compound, symmetry, system, functional, remark, result
GaIn₂Sc₉N₃, #164, -, LAK, -, electronic density of states near the Fermi level (within about 0.4 eV) 0.444 states/eV per atom
BiIn₂Se, #166, -, PET-OMat-S (machine-learned potential), -, ΔE vs. C2/m order 28.86 meV/atom
PdLa, #63, -, rSCAN, -, electronic density of states near the Fermi level (within about 0.2 eV) 0.743 states/eV per atom; mean magnitude of the group velocity on the Fermi surface 4.930 10⁵ m/s
HgAg₂SbTe₄, #121, -, WC, -, theoretical band gap 0.00 eV
Nd2CuO4, I4/mmm, at 6 GPa, PBEsol+SOC, -, net spin moment 0.79 μB per atom
HgZn₂Co₃Zr₃, #38, Amm2 order with 50% unlike pairs, r2SCAN, -, electronic density of states near the Fermi level (within about 0.4 eV) 0.699 states/eV per atom; near-E_F spin polarization -10.41 %; largest local spin magnetic moment μ_spin 1.607 μ_B; energy measured from that of the Amm2 ordering with an unlike-pair fraction of 33% -22.93 meV/atom
TiNiO₃, #146, -, r2SCAN, doubtful: two programs disagree under PBEsol, energy measured from that of the R32 ordering with an unlike-pair fraction of 88% 16.07 meV/atom
Ti4NbW3Cu4, P-1, -, MACE-MPA-0 (machine-learned potential), -, enthalpy of formation -0.11 eV/atom
CsNa2AgO2, I4/mmm, -, MS0, -, enthalpy of formation -1.06 eV/atom
SnInS₃, #12, -, vdW-DF-cx, -, m_h* (harmonic average over directions) 0.704 m_e
ZrSb2O6F2, P-3m1, -, SevenNet-0+D3(BJ) (machine-learned potential), -, lowest zone-center optical phonon frequency (negative if imaginary) -28.48 1/cm
AlGa₂B₂N₅, #160, -, r2SCAN, -, conduction-band effective mass 0.42 m_e